DFT results

gas-phase reaction AsH2(OEt) → AsH + EtOH
functional: r2SCAN-D4//PBE0-D3(BJ)
remark: not checked against measurements
reaction enthalpy ΔHr at T = 298 K: 137.4 kJ/mol

gas-phase reaction IrH(CO)4 → Ir(CO)4 + H
functional: RPBE//PBE0-D3(BJ)
remark: not checked against measurements
reaction enthalpy ΔrH at T = 298 K: 274.0 kJ/mol

the gas-phase reaction Al(CH3)2F → Al(CH3)2 + F
functional: ωB97M-V//PBE0-D3(BJ)
remark: not checked against measurements
reaction enthalpy ΔrH at T = 298 K: 675.6 kJ/mol

the gas-phase ligand exchange Nb(CH3)3Cl2 + Si2H6 → NbH(CH3)2Cl2 + CH3SiH2SiH3
functional: ωB97M-V//ωB97X-D3(BJ)
remark: not checked against measurements
enthalpy change of the reaction at 298 K: -8.4 kJ/mol
reaction Gibbs energy ΔrG at 100 °C and 1 bar: -16.7 kJ/mol
reaction Gibbs energy ΔrG at 200 °C and 1 bar: -19.2 kJ/mol
reaction Gibbs energy ΔrG at 300 °C and 1 bar: -21.7 kJ/mol
reaction Gibbs energy ΔrG at 400 °C and 1 bar: -24.2 kJ/mol

gas-phase reaction P(NEtMe)3 + H2O → P(NEtMe)2(OH) + HNEtMe
functional: ωB97M(2)//PBE0-D3(BJ)
remark: not checked against measurements
reaction enthalpy ΔHr at T = 298 K: -16.3 kJ/mol

gas-phase reaction NbBr3 → NbBr2 + Br
functional: optB88-vdW//PBE0-D3(BJ)
remark: not checked against measurements
reaction enthalpy ΔrH at T = 298 K: 369.4 kJ/mol

the gas-phase protolysis SiHCl3 + (CH3)2NNH2 → SiCl3NHN(CH3)2 + H2
functional: ωB97M-V//ωB97X-D3(BJ)
enthalpy change of the reaction at 298 K: -69.7 kJ/mol
reaction Gibbs energy ΔrG at 100 °C and 1 bar: -49.5 kJ/mol
reaction Gibbs energy ΔrG at 200 °C and 1 bar: -43.7 kJ/mol
reaction Gibbs energy ΔrG at 300 °C and 1 bar: -38.2 kJ/mol
reaction Gibbs energy ΔrG at 400 °C and 1 bar: -32.8 kJ/mol

the gas-phase reaction SnCl3(OEt) → SnCl3(OH) + C2H4
functional: ωB97M-V//PBE0-D3(BJ)
remark: not checked against measurements
reaction enthalpy ΔHr at T = 298 K: 59.2 kJ/mol
free energy change ΔG for the reaction at 298 K, 1 bar: 8 kJ/mol
free energy change ΔG for the reaction at 500 K, 1 bar: -28 kJ/mol
free energy change ΔG for the reaction at 700 K, 1 bar: -64 kJ/mol

gas-phase ligand exchange Mo(CH2CHCH2)Cp(CO)2 + AlH3 → MoH(CH2CHCH2)(CO)2 + AlH2Cp
functional: r2SCAN-D4//ωB97X-D3(BJ)
remark: not checked against measurements
enthalpy change of the reaction at 298 K: 189.3 kJ/mol

gas-phase addition reaction of MoOCl4 with H2 giving MoH(OH)Cl4
functional: ωB97M-V//ωB97X-D3(BJ)
remark: not checked against measurements
enthalpy change of the reaction at 298 K: 66.9 kJ/mol
reaction Gibbs energy ΔrG at 100 °C and 1 bar: 108.1 kJ/mol
reaction Gibbs energy ΔrG at 200 °C and 1 bar: 119.8 kJ/mol
reaction Gibbs energy ΔrG at 300 °C and 1 bar: 131.6 kJ/mol
reaction Gibbs energy ΔrG at 400 °C and 1 bar: 143.5 kJ/mol

gas-phase reaction Al(C2H5)2(dmap) → Al(CH3N(CH3)CHCH(CH3)O)(C2H5) + C2H6, dmap: 1-dimethylamino-2-propoxide
functional: ωB97M(2)//PBE0-D3(BJ)
remark: not checked against measurements
reaction enthalpy ΔrH at T = 298 K: 156.1 kJ/mol

gas-phase reaction SiH3OC(CF3)(CHC(CF3)(O)) → SiH3OC(CF3)(CHCO) + CF3
functional: rev-vdW-DF2//PBE0-D3(BJ)
remark: not checked against measurements
reaction enthalpy ΔrH at T = 298 K: 318.5 kJ/mol

gas-phase reaction SiI3CH3 → CH3 + SiI3
functional: r2SCAN+rVV10//PBE0-D3(BJ)
remark: not checked against measurements
reaction enthalpy ΔrH at T = 298 K: 322.3 kJ/mol

gas-phase reaction Al(C2H5)2I → Al(C2H5)(CH2)I + CH3
functional: ωB97M-V//PBE0-D3(BJ)
remark: not checked against measurements
reaction enthalpy ΔrH at T = 298 K: 348.0 kJ/mol

gas-phase reaction Hf(N(CH3)2)3Cp + cyclo[NHSiH2NHSiH2] → Hf(cyclo[NSiH2NHSiH2])(N(CH3)2)2Cp + HN(CH3)2, second reactant: a molecular model of a silazane ring of two Si; surface modeled: silicon nitride
functional: PW6B95-D3(BJ)//ωB97X-D3(BJ)
remark: not checked against measurements; a structure keeps a stray imaginary mode
enthalpy change of the reaction at 298 K: -43.3 kJ/mol

gas-phase reaction WO3 → WO2 + O
functional: CCSD(T)//PBE0-D3(BJ)
remark: not checked against measurements
reaction enthalpy ΔrH at T = 298 K: 577.4 kJ/mol

gas-phase reaction WOF2 → WOF + F
functional: PBE0-D3(BJ)
reaction enthalpy ΔrH at T = 298 K: 560.7 kJ/mol
reaction entropy at 298 K and 1 bar: 145 J/(mol K)

silyl-transfer reaction PtCl2(CO)2 + Si2H6 → Pt(SiH3)Cl(CO)2 + SiH3Cl in the gas phase
functional: r2SCAN-D4//ωB97X-D3(BJ)
remark: not checked against measurements
enthalpy change of the reaction at 298 K: -97.9 kJ/mol

silyl-transfer reaction Ta(CH3)3Cl2 + SiH4 → Ta(SiH3)(CH3)2Cl2 + CH4 in the gas phase
functional: r2SCAN-D4//ωB97X-D3(BJ)
remark: not checked against measurements
enthalpy change of the reaction at 298 K: -8.2 kJ/mol

gas-phase reaction AlH2Cl → AlH + HCl
functional: ωB97M-V//PBE0-D3(BJ)
remark: not checked against measurements
reaction enthalpy ΔHr at T = 298 K: 270.7 kJ/mol
free energy change ΔG for the reaction at 298 K, 1 bar: 235 kJ/mol
free energy change ΔG for the reaction at 500 K, 1 bar: 210 kJ/mol
free energy change ΔG for the reaction at 700 K, 1 bar: 185 kJ/mol

the gas-phase ligand exchange WOF4 + Al(CH3)3 → WO(CH3)F3 + Al(CH3)2F
functional: PW6B95-D3(BJ)//ωB97X-D3(BJ)
remark: not checked against measurements
enthalpy change of the reaction at 298 K: -66.7 kJ/mol

the gas-phase reaction Te(OMe)2 + NH3 → Te(NH2)(OMe) + MeOH
functional: PBE0-D3(BJ)
remark: not checked against measurements
reaction enthalpy ΔHr at T = 298 K: 1.8 kJ/mol
reaction entropy at 298 K and 1 bar: 20 J/(mol K)

gas-phase reaction Mo(CH2CHCHCH2)3 → Mo(CH2CHCHCH2)2 + CH2CHCHCH2
functional: CCSD(T)//PBE0-D3(BJ)
remark: not checked against measurements; a ground state's spin is unsure
reaction enthalpy ΔrH at T = 298 K: 186.0 kJ/mol

gas-phase reaction Ru(dmpd)2 → Ru(CH3C(CH2)CHC(CH2)CH2)(dmpd) + H, dmpd: 2,4-dimethylpentadienyl
functional: ωB97M(2)//PBE0-D3(BJ)
remark: not checked against measurements
reaction enthalpy ΔrH at T = 298 K: 390.9 kJ/mol